{"formula": "a free-standing (001) film of 6 cation layers cut from polar orthorhombic (Pca21) HfO2", "case": "polar axis c, with 1 × (O replaced by N on the positive face and O replaced by F on the negative face) per 26 Å² cell", "xc": "r2SCAN+rVV10", "remark": "not checked against measurements", "surface energy (mean of both faces, relative to the crystal and free HF and NH3 and H2O at 0 K) [J m⁻²]": 2.7, "energy relative to the bulk monoclinic (P21/c) phase and free HF and NH3 and H2O at 0 K [meV per cation]": 770.9, "energy of the parent bulk crystal relative to the bulk monoclinic (P21/c) phase [meV per cation]": 44.8, "vacuum level of the positively polarized surface relative to the negatively polarized surface [eV]": -0.35}
{"formula": "aqueous equilibrium [Fe(C2O4)2(H2O)2]⁻ + C2O4²⁻ ⇌ [Fe(C2O4)3]³⁻ + 2 H2O", "case": "ligand, in any protonation state: oxalate", "xc": "r2SCAN-D4/SMD//B3LYP-D4 with 12 explicit outer waters", "remark": "the same calculation in ωB97M-V/SMD missed its lab check; the method's mean absolute error on like measurements is 1.9 log units", "common logarithm of the equilibrium binding constant at 25 °C": 2.9}
{"formula": "rock-salt tin monophosphide", "xc": "LAK", "remark": "not checked against measurements", "AFS (sum of spin-up and spin-down) [Å⁻²]": 32.5, "vF (Fermi-surface average) [×10⁵ m/s]": 14.2, "N(EF) [states/(eV atom)]": 0.306}
{"formula": "parallel bilayer of SnS2 on H-MoTe2 with its upper layer shifted 1/6 of the cell's long diagonal from AbA AbC stacking", "case": "sites lettered from the bottom, anions in capitals, strained to a common lattice, AbA BcA is at 1/3", "xc": "r2SCAN+rVV10", "remark": "not checked against measurements; rough, as the gap is nearly or fully closed", "total energy relative to the AbA BcA stacking configuration [meV per unit cell]": 55.28, "perpendicular distance between facing atomic planes of neighbouring layers [Å]": 3.681, "Δφ (electrostatic potential in vacuum, above minus below) [mV]": -60.6}
{"formula": "monoclinic (P21/c) ZrO2 with Sc on 6.25% of the cation sites and compensating vacancies on 1.56% of the O sites", "case": "clamped to the polar phase's (111) plane at +3% biaxial strain, in its own lowest orientation, one quasi-random Zr30Sc2O63 cell", "xc": "r2SCAN+rVV10", "effective coordination number (ECN) of Sc": 6.2, "mean Sc bond length [Å]": 2.135, "effective coordination number (ECN) of Zr": 6.6, "mean Zr bond length [Å]": 2.142, "effective coordination number (ECN) of O": 3.4, "mean O bond length [Å]": 2.140}
{"formula": "dissociative electron ionisation of an isolated BBrI2 molecule giving neutral BI2, Br⁺ and 2 outgoing electrons", "xc": "CCSD(T)//ωB97X-D3(BJ)", "remark": "not checked against measurements", "thermodynamic threshold energy at 0 K [eV]": 15.76}
{"formula": "FeBr(CO)2⁻ formation through loss of neutral CO in DEA to gaseous FeBr(CO)3", "xc": "B2GP-PLYP-D3(BJ)//ωB97X-D3(BJ)", "remark": "not checked against measurements; the double hybrid and the other functionals disagree; a ground state's spin is unsure", "thermodynamic threshold energy at 0 K [eV]": -0.48}
{"formula": "amorphous Si3N4 with surface densities of 4.3 NH2 and 4.3 NH per nm²", "case": "reaction RuO4 → RuO4* (in which the surface's Si-N bond parts) at a full inhibitor layer of pivalic acid (bound by tBuCOOH + NH2* → C5H9O2* + NH3; 3.4 per nm²), supercell area of 1.16 nm²", "xc": "r2SCAN+rVV10", "remark": "not checked against measurements; a structure isn't fully relaxed; from a constrained structure, not a true saddle; its edge-sharing tetrahedra may be unusually reactive; one patch of a glass that a learned potential made; other bonds change too; the slab has a lower form", "ETS − E(separated reactants) [eV]": 3.50, "inhibitor-induced shift in transition-state energy (inhibited minus uninhibited surface, each at its best site) [eV]": 3.10}